First-principles data

| Crystal | Space group | Theory | Result |
|---|---|---|---|
| VFe$_3$ | Fm-3m | r²SCAN | reflectivity at 450 nm 52 %; reflectivity at 550 nm 57 %; reflectivity at 633 nm 50 %; reflectivity at 650 nm 49 % |
| Cu$_2$Mo$_3$Se$_4$ | P-1 | r²SCAN | bulk modulus 52 GPa |